Calculated properties

Task: estimate the PBE result for rhombohedral InLuO3 (No. 155) (on the lattice of GaLuO3).
Answer: average electron effective mass 0.31 m_0

Task: estimate the r²SCAN+D3(BJ) result for antifluorite Li2Se (Fm-3m).
Answer: average electron effective mass 0.37 m_0

Q: What does PBE give for tetragonal Sr2ZrPbO6 (No. 123)?
A: The average electron effective mass is 0.21 m_0.

Task: estimate the PBEsol result for orthorhombic TaSb2VO10 (No. 38) (+0.75% biaxial strain in the (010) plane) (remark: doubtful: the differences between the cells may be largely numerical noise or rounding).
Answer: average electron effective mass 0.48 m_0

Task: estimate the PBE result for monoclinic Ge3Si3N8 (No. 5) (+2.4% biaxial strain in the (010) plane, other dimensions held).
Answer: average electron effective mass 0.30 m_0

Q: What does PBE give for tetragonal Pb2SSe (No. 115)?
A: The average electron effective mass is 0.44 m_0.

Q: What does MS2 give for ilmenite-type magnesium metastannate?
A: The average electron effective mass is 0.29 m_0.

Task: estimate the PBE+D3(BJ) result for monoclinic Hf2TiS6 (No. 12) (+2% biaxial strain in the (001) plane) (remark: doubtful).
Answer: average electron effective mass 0.77 m_0

Q: What does revPBE give for cubic CSiO4 (No. 216)?
A: The average electron effective mass is 1.07 m_0.

Task: estimate the PBE+D3 result for triclinic cadmium pyroborate (No. 2) (+1% biaxial strain in the (010) plane).
Answer: average electron effective mass 0.44 m_0

Task: estimate the PBEsol result for trigonal K2PtC2 (No. 164) (+2% biaxial strain in the (0001) plane, other dimensions held) (remark: doubtful: the differences between the cells may be largely numerical noise or rounding).
Answer: average electron effective mass 0.23 m_0

Task: estimate the PBE result for rhombohedral In3AlO6 (No. 146).
Answer: average electron effective mass 0.19 m_0